{"compound": "dipolar dissociation (DD) channel e⁻ + ReF2 → F⁻ + [ReF]⁺ + e⁻ (gas phase)", "method": "r2SCAN-D4//ωB97X-D3(BJ)", "remark": "not checked against measurements", "thermochemical threshold at 0 K [eV]": 10.35}
{"compound": "gaseous AsCl2", "system": "name: arsenic dichloride", "method": "ωB97X-D3(BJ)", "ω_harm (mode 1 of 3, numbered by increasing wavenumber) [cm⁻¹]": 169, "ω_harm (mode 2 of 3, numbered by increasing wavenumber) [cm⁻¹]": 420, "ω_harm (mode 3 of 3, numbered by increasing wavenumber) [cm⁻¹]": 444}
{"compound": "beta-SiC", "system": "Fe interstitial (Fe_i), charge state +2, free-carrier scattering neglected, defect concentration 1 × 10²⁰ cm⁻³", "method": "r2SCAN + T-matrix and Boltzmann transport", "remark": "this method missed its lab check on dopants that give free carriers; the defect's scattering is probably a little low", "average inverse phonon lifetime due to defects at 2 THz [ns⁻¹]": 0.31, "average inverse phonon lifetime due to defects at 3 THz [ns⁻¹]": 1.8, "average inverse phonon lifetime due to defects at 4 THz [ns⁻¹]": 6.5, "average inverse phonon lifetime due to defects at 6 THz [ns⁻¹]": 37, "average inverse phonon lifetime due to defects at 8 THz [ns⁻¹]": 100, "average inverse phonon lifetime due to defects at 12 THz [ns⁻¹]": 130}
{"compound": "one Re atom on suspended single-layer 1H-MoS2 with a pair of neighbouring V_S in the upper face", "method": "rev-vdW-DF2 on r2SCAN+rVV10 geometries", "remark": "not checked against measurements; a trap on the path costs more to leave; from below, a trap on the path costs more to leave", "top-to-bottom penetration barrier (Eb) from the as-landed adsorbed state [eV]": 3.28, "permeation barrier through the sheet from the lower side, relative to the adsorption site where the atom lands [eV]": 0.01}
{"compound": "N dangling bond (backed by three Ga) with S in place of the N near the interface of Al2SiO5 on GaN(0001)", "system": "1.2 Å into the GaN from its (000-1) nitrogen-face interface with Al2SiO5 (interface 2)", "method": "TASK", "remark": "one site in one model; the same calculation in HSE06 missed its lab check", "Fermi level position above the GaN VBM where the stable charge state changes between +1 and 0 [eV]": 0.47}
{"compound": "Si30B8O72 model of borosilicate glass with four B for every 15 Si", "system": "reaction Si-O + HF → Si-F + H-O of one molecule with one Si-O bond, at one 1.63 Å bond picked for a low product, with the attacked Si bonded to 4 O, and the leaving O to 1 B and 1 Si at an angle of 137° to the bond, in the product", "method": "r2SCAN+rVV10", "remark": "the glass is a bond-switching model", "net Bader charge of the silicon atom under attack [e]": 3.28, "q_Bader(leaving O) [e]": -1.44, "Bader charge on the F atom of the molecule [e]": -0.85, "net atomic charge of the transferred H from Bader analysis [e]": 0.66}
{"compound": "diamond cubic Si", "space_group": "Fd-3m", "system": "Ge on Si's site next to interstitial Si, charge -1, spin 1/2, about Cs symmetry, nucleus: Si with 3 Si at 2.29 to 2.47 Å and 1 Ge at 2.50 Å, part of the defect, 2.5 Å from the atom with the most spin", "method": "DD-PBE0 on HSE06 geometries", "remark": "probably depends on the cell's size; sensitive to the k-mesh; the isotropic part lacks core polarization", "²⁹Si Fermi contact term [MHz]": -7.86, "²⁹Si dipolar hyperfine coupling T (A∥ = a_iso + 2T) [MHz]": -13.2}
{"compound": "amorphous TiO2 surface with an OH density of 4.1 nm⁻²", "system": "reaction O-H* + Hf(NMe2)4 → O-Hf(NMe2)3* + HNMe2 (Hf(NMe2)4 = tetrakis(dimethylamido)hafnium) at a full inhibitor layer of pyridine (bound by pyridine + H* → C5H6N*; 1.4 per nm²), in-plane cell area 1.46 nm², pressure of the gas 10 Pa", "method": "transition-state theory on optB88-vdW//r2SCAN+rVV10", "remark": "not checked against measurements; from a constrained structure, not a true saddle; includes a rearrangement of the surface; one patch of a glass that a learned potential made; the reference layer relaxed to a lower form; with estimated vibrations", "log10 of the site-normalised net rate (s⁻¹) at 150 °C, parallel reactions not considered": 4.1, "log10 of the site-normalised net rate (s⁻¹) at 250 °C, parallel reactions not considered": 4.1, "log10 of the site-normalised net rate (s⁻¹) at 350 °C, parallel reactions not considered": 3.3}
{"compound": "gas-phase reaction Ru(C6H6)(chd) → Ru(chd) + C6H6", "system": "chd: 1,3-cyclohexadiene", "method": "PBE0-D3(BJ)", "r_min(Ru–C), leaving ligand, reactant [Å]": 2.197, "upper end of the range of Ru–C distances to the leaving ligand in the optimized reactant structure [Å]": 2.226, "total Mayer-Wiberg bond order to the leaving ligand": 1.86, "total Bader charge of the departing ligand in the reactant complex [e]": -0.21, "electronic dissociation energy to unrelaxed fragments [kJ mol⁻¹]": 335}
{"compound": "reaction TiBr4* + AlI2* → AlBrI2* + TiBr3* on the Al-terminated Al3Ti(110) surface", "method": "optB88-vdW//rev-vdW-DF2", "remark": "the same calculation in rev-vdW-DF2 missed its lab check; the program warned about an electronic state; further bonds break past the saddle", "Ea relative to separately adsorbed reactants [eV]": 0.29}
{"compound": "amorphous 3:1:2 indium-gallium-zinc oxide", "system": "Zn atom (bonded to 4 O at 1.94 to 2.02 Å), defect-free quenched configuration #5", "method": "r²SCAN", "remark": "such values missed their lab check; a learned potential made the glass", "⁶⁷Zn quadrupolar coupling constant C_Q [MHz]": 24.2, "quadrupolar asymmetry": 0.85}
{"compound": "amorphous InGaZnO4", "system": "Ga atom (bonded to 4 O; 2.69 Å from the defect) at interstitial H (charge +1; as a hydroxyl; nearest metals In at 2.6 Å, Ga at 2.7 Å, Zn at 2.7 Å, Zn at 2.8 Å and Ga at 3.0 Å)", "method": "HSE06 on r2SCAN geometries", "remark": "such values missed their lab check; a learned potential made the glass", "⁷¹Ga NMR quadrupolar coupling parameter C_Q [MHz]": 9.0}
{"compound": "AlH2(CH3) adsorbed on Al-terminated θ-CuAl2(001)", "method": "r2SCAN+rVV10//rev-vdW-DF2", "remark": "the same calculation in rev-vdW-DF2 missed its lab check", "ΔE_ads (negative for stable adsorption) [eV]": -2.15, "formation energy relative to Al(s), CH4(g) and H2(g) [eV]": -0.40}
{"compound": "Al(CH3O)Cl surface species on an Al3Ta(110) slab with aluminum termination", "method": "rev-vdW-DF2", "minimum adsorbate–surface Al–Ta distance [Å]": 2.64, "shortest bond from adsorbate Al to surface Al [Å]": 2.79, "minimum adsorbate–surface O–Al distance [Å]": 1.92, "C–H bond distance in the adsorbate [Å]": 1.10, "Al–O bond distance in the adsorbate [Å]": 1.84, "C–O bond distance in the adsorbate [Å]": 1.44}
{"compound": "bare monoclinic WO3(001)", "system": "ordered monolayer of the phosphonic acid C4H11O3P (R-PO(OH)2 → RPO3H* + H*, R = butyl, H* on a surface anion)", "method": "r2SCAN+rVV10 on rev-vdW-DF2 geometries", "remark": "not checked against measurements; a small difference, which magnifies errors; at one density or more, protons moved, so the layer isn't quite the equation's product", "ΔE_rxn per additional molecule for a coverage change from 1.84 to 3.69 nm⁻² (exothermic if negative) [eV]": -2.1}
{"compound": "product complex of the gas-phase reaction Si(CH3)3(NHSi(CH3)3) + Si(NH2)(OSiH3)3 → Si(CH3)3(NHSi(OSiH3)3) + Si(CH3)3(NH2)", "system": "singlet; second reactant: a molecular model of an amino group on oxide; surface modeled: silicon oxynitride", "method": "ωB97M-V//ωB97X-D3(BJ)", "remark": "not checked against measurements", "enthalpy minus the summed enthalpies of the isolated reactants, all at 298 K [kJ mol⁻¹]": -39.7}